Calculations on intergranular diffusion of Ta along the Σ5 (210)[001] symmetrical tilt boundary in fcc Ir with GGA-PBEsol (remark: the same calculation in r2SCAN missed its lab check) yield an energy of substitutional Ta relative to the lowest-energy Ta configuration there of 0.00 eV, an excess energy of the Ta_Ir–V_Ir defect complex over the most favorable Ta state there of 1.17 eV and an energy difference between the Ta interstitial or interstitialcy and the most stable state of Ta there of 1.68 eV.